B1 yttrium monobismuthide; PBEsol; bulk modulus B: 60 GPa
L-LiTa3O8; the study of doping limits (r²SCAN, against HSE06's band edges); EC − EF at the n-type doping limit: 0.21 eV; p-type doping limit relative to the valence band maximum: 2.23 eV
V2SiO7 (space group No. 205), H in an interstitial position (H_i); r2SCAN; Eb of one added H atom: -0.09 eV; volume occupied by a single inserted H atom: 0.4 Å3; H-induced change in net cell magnetic moment (one atom added): 1 Bohr magnetons
VCo (space group Pm-3m), (110) surface; BEEF-vdW, on RPBE's structures; BEEF-vdW hydrogen adsorption energy E_ads: -0.56 eV
Sb3AsTe6 (space group No. 11), Fe in an interstitial position (Fe_i); the study of a defect (r²SCAN+rVV10, against HSE06's band edges); defect formation energy for a midgap Fermi level, minimized over the allowed atomic chemical potentials: 1.22 eV; ΔEf of the interstitial (EF at mid-gap, μ of the pure element): 0.75 eV
Sc8Co2Ru (space group C2/m); r²SCAN+rVV10; volume per atom: 19.2 Å3/atom
Tm2N (space group No. 166); r2SCAN; bulk modulus B: 90 GPa
strontium tellurate (SrTeO4) (space group No. 60); derived from HSE06, and from the study of self-trapping (r²SCAN, with the carrier's self-interaction removed), with any spin-orbit correction; theoretical Eg (incl. any SOC shift) − small electron polaron level depth: 2.06 eV
MgSiSbP (space group I212121); r2SCAN; ε∞ (r2SCAN): 9.60
CsTl2NbS4 (space group No. 121); HSE06 with spin-orbit coupling; theoretical band gap: 2.98 eV
CrPt2 (space group No. 139); r2SCAN; modulus of elasticity in shear: 109 GPa; modulus of elasticity: 281 GPa
L12 Pt3In (space group Pm-3m); r2SCAN; formation energy: -0.43 eV atom⁻¹
Gd3AlO (space group Pm-3m), (111) surface; r²SCAN+rVV10; surface energy: 1.32 J/m²
TaPd8 (space group I4/mmm), interstitial C; r2SCAN; Eb of one added C atom: -1.26 eV; volume occupied by a single inserted C atom: 9.3 Å3; C-induced change in net cell magnetic moment (one atom added): 0.00 Bohr magnetons
AgMg2GaS4 (space group No. 31); r²SCAN+rVV10; volumetric mass density: 3.35 g/cm3; energy relative to competing phases: 27 meV per atom; cohesive energy per atom: 3.90 eV atom⁻¹
Ni21Sn2B6 (space group No. 225); r2SCAN; modulus of elasticity in shear: 87 GPa; modulus of elasticity: 233 GPa